{"compound": "Pd3Ag", "space_group": "No. 65", "method": "DFT (PBEsol)", "cell volume per atom [Å3/atom]": 15.0}